Simulation summary

PBEsol ΔSCF on r2SCAN geometries gives N on O's site next to a vacancy of O in InGaZnO4 (P2/m) (Ga and Zn ordered in rows, charge -1, on the O site with 2 Ga at 1.88 to 2.15 Å and 2 Zn at 1.97 Å and the O site with 2 Ga at 1.90 Å and 2 Zn at 1.99 to 2.34 Å, atom: Ga with 1 N at 1.86 Å and 3 O at 1.86 to 1.89 Å, 1.9 Å from the defect) (remark: such values missed their lab check, which had only other elements) a change in gallium 2p binding energy from its perfect-crystal value of -0.68 eV.

HSE06 ΔSCF on r2SCAN geometries gives As incorporated on the N sublattice neighboring a missing N atom (As$_{N}$–v$_{N}$) in wurtzite gallium nitride (charge +1, atom: Ga with 2 N at 1.96 Å, 1 As at 2.28 Å and 1 Ga at 2.69 Å, 1.7 Å from the defect) (remark: such values missed their lab check, which had only other elements) a change in gallium 2p binding energy from its perfect-crystal value of 0.37 eV.

r2SCAN ΔSCF predicts that a Ga atom (with a share of the trapped electrons; neighbours O at 1.89, 1.89 and 1.92 Å; nearest metal Ga at 2.44 Å; 2.37 Å from the defect) at interstitial H (charge -1; as a hydroxyl; nearest metals Ga at 2.4 Å, Ga at 2.5 Å, Ga at 2.5 Å, Ga at 2.6 Å and Ga at 2.7 Å) in amorphous Ga$_2$O$_3$ (a-Ga$_2$O$_3$) (remark: not checked against measurements; a learned potential made the glass; metals trap two of the electrons, and in HSE06 such forms are almost never as stable as charge +1; includes a lasting rearrangement of the glass; without the cell's charged background, about 0.2 eV higher per unit of positive charge) has a Ga 2p BE shift vs. mean Ga BE of the defect-free film of -0.33 eV.

r2SCAN ΔSCF on HSE06 geometries gives a Ga atom (bonded to 4 N at 1.84 to 1.97 Å; 1.8 Å from the defect's centre; 1.5 Å into the GaN from the interface at the N face (000-1) of GaN) at an N dangling bond (backed by three Ga) (charge -1; 1.0 Å into the GaN from the interface at the N face (000-1) of GaN) in a stack of SiO$_2$/GaN (polar faces) (remark: atoms' shifts narrowly missed their lab check; one small model of the interface) a Ga 2p core-level shift relative to the mean binding energy inside defect-free GaN of -1.01 eV.

LAK ΔSCF on r2SCAN geometries predicts that a Ga atom (with a share of the trapped electrons; neighbours O at 1.88, 1.91, 1.98 and 2.15 Å; nearest metal In at 2.79 Å; 3.64 Å from the defect) at interstitial H (charge -1; as a hydroxyl; nearest metals Zn at 2.5 Å, Zn at 2.5 Å, Zn at 2.5 Å, Ga at 3.2 Å and Ga at 3.2 Å) in amorphous phase of In-Ga-Zn-O with 1:2:1 cation stoichiometry (remark: not checked against measurements; a learned potential made the glass; metals trap two of the electrons, and in HSE06 such forms are almost never as stable as charge +1; includes a lasting rearrangement of the glass; without the cell's charged background, about 0.2 eV higher per unit of positive charge) has a Ga 2p BE shift vs. mean Ga BE of the defect-free film of -0.41 eV.

LAK ΔSCF on r2SCAN geometries predicts that a metal with a share of the trapped electrons at an O vacancy holding one H (charge -1; with two electrons trapped on metals) in amorphous phase of In-Ga-Zn-O with 2:1:2 cation stoichiometry (remark: not checked against measurements; a learned potential made the glass; without the cell's charged background, about 0.2 eV higher per unit of positive charge; most sites may ionize in a larger cell; some sites aren't minima in HSE06; some sites include a lasting rearrangement of the glass; most sites are probably less stable than at charge +1) has a site-averaged Ga 2p CLS (5 Ga sites, site BE minus mean Ga BE in the defect-free film) of -0.52 eV, a Ga 2p BE shift vs. the defect-free film's Ga mean (lowest of 5 Ga sites) of -0.63 eV and a shift in Ga 2p core-electron binding energy (ΔCEBE) from the Ga average of the film without defects, maximum of 5 gallium sites of -0.39 eV.

r2SCAN ΔSCF gives a Ga atom (neighbours O at 1.84, 1.84 and 1.84 Å; H at 1.64 Å; nearest metal Zn at 2.97 Å; 1.64 Å from the defect) at an O vacancy holding two H (charge 0; as two H on metals; the missing O was bonded to 2 In, 1 Ga and 1 Zn; nearest metals In at 1.6 Å, Ga at 1.8 Å, Zn at 2.7 Å, In at 3.3 Å and Ga at 3.8 Å) in amorphous phase of In-Ga-Zn-O with 1:3:2 cation stoichiometry (remark: not checked against measurements; a learned potential made the glass; the structure isn't a minimum in HSE06; includes a lasting rearrangement of the glass) a Ga 2p BE shift vs. mean Ga BE of the defect-free film of -0.11 eV.

r2SCAN ΔSCF predicts that a Ga atom (neighbours O at 1.82, 1.89, 1.94 and 2.19 Å; H at 1.68 Å; nearest metal Zn at 3.03 Å; 1.68 Å from the defect) at an O vacancy holding one H (charge -1; as H on metal; the missing O was bonded to 2 In and 1 Ga; nearest metals Ga at 1.7 Å, In at 2.1 Å, Zn at 2.7 Å, In at 3.4 Å and Zn at 3.5 Å) in amorphous phase of In-Ga-Zn-O with 4:2:3 cation stoichiometry (remark: not checked against measurements; a learned potential made the glass; it may ionize in a larger cell; metals trap two of the electrons, and in HSE06 such forms are almost never as stable as charge +1; includes a lasting rearrangement of the glass; without the cell's charged background, about 0.2 eV higher per unit of positive charge) has a Ga 2p BE shift vs. mean Ga BE of the defect-free film of 0.09 eV.

r2SCAN ΔSCF predicts that a Ga atom (with a share of the trapped electrons; neighbours O at 1.91, 1.91 and 1.92 Å; nearest metal Ga at 2.48 Å; 2.0 Å from the defect) at an O vacancy holding one H (charge -1; as H on metal; the missing O was bonded to 3 Ga; nearest metals Ga at 1.3 Å, Ga at 2.0 Å, Ga at 2.4 Å, Ga at 3.0 Å and Ga at 3.5 Å) in amorphous gallium-zinc oxide (5:1 Ga:Zn) (remark: not checked against measurements; a learned potential made the glass; metals trap two of the electrons, and in HSE06 such forms are almost never as stable as charge +1; without the cell's charged background, about 0.2 eV higher per unit of positive charge) has a Ga 2p BE shift vs. mean Ga BE of the defect-free film of -0.69 eV.

r2SCAN ΔSCF predicts that the metal atom (of those within 4 Å) whose 1s level changes most at an O vacancy (charge +2) in amorphous In-Ga-Zn oxide (In:Ga:Zn = 1:1:2) (remark: not checked against measurements; a learned potential made the glass; without the cell's charged background, about 0.2 eV higher per unit of positive charge; some sites aren't minima in HSE06; most sites include a lasting rearrangement of the glass) has a site-averaged Ga 2p CLS (4 Ga sites, site BE minus mean Ga BE in the defect-free film) of 0.51 eV, a Ga 2p BE shift vs. the defect-free film's Ga mean (lowest of 4 Ga sites) of 0.26 eV and a shift in Ga 2p core-electron binding energy (ΔCEBE) from the Ga average of the film without defects, maximum of 4 gallium sites of 1.03 eV.

PBEsol ΔSCF on r2SCAN geometries gives C incorporated on the As sublattice neighboring a missing As atom (C$_{As}$–v$_{As}$) in cubic gallium arsenide (charge +2, atom: Ga with 1 C at 1.98 Å and 2 As at 2.46 Å, 2.0 Å from the defect) (remark: such values missed their lab check, which had only other elements; one k-point can split like atoms by about 0.3 eV) a change in gallium 2p binding energy from its perfect-crystal value of 0.79 eV.

r2SCAN ΔSCF gives a Ga atom (neighbours O at 1.80, 1.83, 1.87 and 1.91 Å; nearest metal Ga at 3.07 Å) in amorphous indium-gallium oxide (1:1 In:Ga) (quenched, defect-free, sample ID 1) (remark: not checked against measurements; a learned potential made the glass) a Ga 2p BE shift vs. mean Ga BE of the defect-free film of 0.28 eV.

PBEsol ΔSCF on HSE06 geometries predicts that a Ga atom (bonded to 4 O at 1.86 to 1.93 Å and 1 F at 1.91 Å; bonded to the added F; 0.8 Å into the amorphous InGaZnO4 from the interface) at an O vacancy with added F (charge +1; 2.3 Å into the amorphous InGaZnO4 from the interface) in a stack of amorphous Al$_2$O$_3$ on an amorphous InGaZnO$_4$ substrate (remark: atoms' shifts narrowly missed their lab check; one small model of the interface) has a Ga 2p core-level shift with respect to the mean binding energy in the interior of a-InGaZnO$_4$ without the defect of 0.46 eV, a gallium 2p chemical shift excluding final-state screening, referred to the average photoemission line inside the amorphous InGaZnO$_4$ film without the defect of 0.09 eV and a Ga 2p final-state shift, referenced to the mean peak position in the interior of the pristine amorphous InGaZnO$_4$ of 0.37 eV.

r2SCAN ΔSCF gives a Ga atom (neighbours O at 1.82, 1.84, 1.85 and 1.86 Å; nearest metal Zn at 2.75 Å) in amorphous phase of In-Ga-Zn-O with 2:2:1 cation stoichiometry (quenched, defect-free, sample ID 6) (remark: not checked against measurements; a learned potential made the glass) a Ga 2p BE shift vs. mean Ga BE of the defect-free film of 0.27 eV.

r2SCAN ΔSCF gives a Ga atom (neighbours O at 1.81, 1.81, 1.83 and 1.88 Å; nearest metal Zn at 2.93 Å; 2.37 Å from the defect) at interstitial H (charge +1; as a hydroxyl; nearest metals Ga at 2.4 Å, Ga at 2.5 Å, Ga at 2.5 Å, Zn at 2.6 Å and Zn at 2.7 Å) in amorphous gallium-zinc oxide (1:1 Ga:Zn) (remark: not checked against measurements; a learned potential made the glass; without the cell's charged background, about 0.2 eV higher per unit of positive charge) a Ga 2p BE shift vs. mean Ga BE of the defect-free film of 0.44 eV.

PBEsol ΔSCF on HSE06 geometries predicts that a Ga atom (bonded to 4 N at 1.89 to 1.95 Å; 1.7 Å into the GaN from the interface at the N face (000-1) of GaN) in a stack of Al$_2$SiO$_5$-on-GaN heterostructure with (0001) substrate orientation (remark: atoms' shifts narrowly missed their lab check; one small model of the interface) has a ΔBE(Ga 2p) vs. the GaN interior mean of 0.08 eV, an initial-state contribution to the Ga 2p core-level shift relative to the mean line inside the GaN of 0.00 eV and a Ga 2p binding-energy shift due to final-state effects (reference: average line inside the GaN) of 0.08 eV.